hydroxylated m-ZrO2(-111) with 4.5 bridging OH/nm², tetrakis(dimethylamido)hafnium adsorbed on a full inhibitor layer of bis(dimethylamino)dimethylsilane (bound by SiMe2(NMe2)2 + H* → SiC4H12N* + C2H7N; 2.3 per nm²), less one molecule per cell,, 1.33 nm² periodic slab model; transition-state theory on HSE06-D3(BJ)//r²SCAN+rVV10 (remark: not checked against measurements; with estimated vibrations); Arrhenius parameter E_a of molecular desorption at 250 °C 2.01 eV; log10 of the molecular desorption rate constant in s⁻¹ at 150 °C 1.2; log10 of the molecular desorption rate constant in s⁻¹ at 250 °C 5.8; log10 of the molecular desorption rate constant in s⁻¹ at 350 °C 8.9
the reaction Sc(CH3NC(CH3)NCH2)* → Sc* + CH3NC(CH3)NCH2* on Sc/Si-terminated ScSi(010) (axes c < a < b); r²SCAN+rVV10//rev-vdW-DF2 (remark: the same calculation in rev-vdW-DF2 missed its lab check; the program warned about an electronic state); forward barrier E_a,fwd, referenced to the adsorbed reactant 1.83 eV
a-InGaZnO4 at a low density of 4.75 g/cm³, Ga atom (bonded to 4 O at 1.83 to 1.85 Å), defect-free, melt-quenched sample 2; r2SCAN (remark: such values missed their lab check; a learned potential made the glass); quadrupole interaction constant C_Q of the ⁷¹Ga nucleus -11.3 MHz; η_Q 0.79
the reaction CH3N* → CH3* + N* on Al/Co-terminated CoAl(110); r²SCAN+rVV10//rev-vdW-DF2 (remark: the same calculation in rev-vdW-DF2 missed its lab check; the energy of spin polarization is rev-vdW-DF2's; the slab's lower magnetic state isn't used); forward barrier E_a,fwd, referenced to the adsorbed reactant 1.68 eV